Calculations on Sc3NiO6 (Cmc21) with PBE+U yield an a-axis lattice constant of 8.340 Å, a cell parameter along the b axis of 10.47 Å and a lattice parameter c of 5.155 Å.